Simulation summary

With r2SCAN+rVV10, we obtain for a free-standing (001) slab of monoclinic (P21/c) ZrO$_2$ with 6 cation layers (2×1 cell, bare, doped with 1 Y for Zr and 1 interstitial H per 54 Å² cell, dopants in the second cation layer) (remark: not checked against measurements) an incorporation energy of Y from bixbyite Y$_2$O$_3$ and H$_2$O, with monoclinic ZrO$_2$ as by-product of -0.804 eV per Y and a Δ(E$_{vac}$,near − E$_{vac}$,far) on doping (faces near to and far from the dopants) of -0.30 eV.

With PBEsol on r2SCAN+rVV10 geometries, we obtain for a self-standing CeO$_2$(111) film of 6 cationic layers derived from the bulk Fm-3m fluorite structure (1×2 cell, bare, doped with 2 Y for Ce and 1 O vacancy per 102 Å² cell, dopants in the middle layers) (remark: not checked against measurements) a solution energy (taking up bixbyite Y2O3 and giving off fluorite CeO2) of 0.358 eV per Y and a magnitude of the dopant-induced change in the vacuum potential step across the slab of 0.10 eV.

Calculations on a 6-cation-layer (0001) free-standing slab of La$_2$O$_3$ in the hexagonal P-3m1 phase (indexed on a 3.9 × 3.9 × 6.1 Å cell, 2×2 cell, bare, doped with 1 Y for La per 53 Å² cell, dopants in the outermost cation layer) with r2SCAN on r2SCAN+rVV10 geometries (remark: not checked against measurements) yield a solution energy (taking up bixbyite Y2O3 and giving off hexagonal La2O3) of 0.665 eV per Y and a Δ(E$_{vac}$,near − E$_{vac}$,far) on doping (faces near to and far from the dopants) of -0.12 eV.